Computed values

Formula	Space group	Method	Volume [Å³ per atom]
CaNi5In	R-3m	r²SCAN	14.2
W$_{2}$Rh$_{9}$Pt	P4/mmm, tetragonal	r²SCAN	14.1
BaCa$_{4}$Au$_{2}$	P2$_{1}$/m, monoclinic	r²SCAN	33.9
SmBiO$_{2}$Br$_{2}$	P4mm, tetragonal	r2SCAN+rVV10	20.4
Zr2BiAs	R-3m	r²SCAN	23.3
Y$_{3}$Ni$_{7}$Ga$_{2}$	R$\bar{3}$m, rhombohedral	r²SCAN	14.8
NdOs$_{4}$As$_{12}$	Im$\bar{3}$, cubic	r²SCAN	18.5
Zr$_{4}$CuSb$_{7}$	P4bm, tetragonal	r²SCAN	23.0